Computed values

monoclinic gallium sesquioxide, zirconium–vacancy complex (Zr_Ga–Vac_O), Ga site: 6-fold O coordination, mean distance 2.00 Å, O site: 3-fold Ga coordination, mean distance 1.87 Å, net moment 0 μB (q = +1) and 1 μB (q = 0)
functional: DD-r2SCAN
remark: the pair isn't bound at some charges; the host also self-traps holes; from an extrapolated curve; such barriers missed their lab check, and real ones can be far lower
non-radiative hole-capture barrier by Marcus theory, starting from charge state 0: 2.13 eV

reaction HCOOH* → HCO* + OH* on Ru(0001) precovered with 1.3 cod per nm², 1.59 nm² cell, cod: 1,5-cyclooctadiene
functional: harmonic transition-state theory on optB88-vdW//rev-vdW-DF2
remark: the same calculation in rev-vdW-DF2 missed its lab check on clean surfaces' barriers
lg(k_fwd/s⁻¹) at 200 °C: 10.1
lg(k_fwd/s⁻¹) at 300 °C: 10.4
lg(k_fwd/s⁻¹) at 400 °C: 10.7
log10 k_b (s⁻¹ per site, unit coverages) at 300 °C: 6.0